[PBEsol] MoFe₃(0001) surface [P6₃/mmc], t_film = 8.1 Å: net magnetic moment = 0.45 μB/atom
[rSCAN] rocksalt LiH(001) surface, t_film = 16.1 Å: electron affinity = 1.57 eV
[PBE+rVV10L] GeSiO4 [P21/c], neutral Si-on-Ge antisite, 36-atom cell, from the pure elements (remark: doubtful: it includes the strain energy of another functional's geometry): formation energy = -2.99 eV
[PET-OMat-S (machine-learned potential)] MgTe₃(100) surface [P-42₁m], t_film = 15.5 Å (remark: doubtful: the cells may differ in a second way, such as a distortion that only some of them made, so their differences needn't come from the stated change): surface energy = -0.22 J/m2
[LDA] wurtzite AgBr [P63mc], (11-20) surface, 4.4 Å film: electron affinity = 4.05 eV; vs lab value: AgBr (Fm-3m): electron affinity = 3.5 eV
[PBEsol] VO₂(R), (100) face, t_film = 6.8 Å: net magnetic moment = 0.33 μB/atom
[LDA] IrRhAl2 [P4/mmm], (110) surface, 8.4 Å film: work function = 5.23 eV
[PBE] L10 NiFe(101) surface [P4/mmm], t_film = 8.2 Å: work function = 4.89 eV
[LDA] WMoAl₁₀ [P312], neutral tungsten-on-aluminum antisite (site 4 of 5), 36-atom simulation cell: density of states within about 0.4 eV of the Fermi level = 0.293 states/eV per atom
[r²SCAN+rVV10] wurtzite LiBr, neutral bromine self-interstitial, 36-atom simulation cell: net spin moment of the cell = 1 μB, largest spin moment on one atom = 0.348 μB
[PBE] HfZr₂TiO₈ [P-42m], nitrogen incorporated on the oxygen sublattice (3-fold site), 12.5% N doping: net spin moment of the cell = 1 μB, largest spin moment on one atom = 0.509 μB
[PBEsol] Hf7ZrN8 [P-6m2]: lattice constant a = 3.125 Å, lattice constant c = 21.55 Å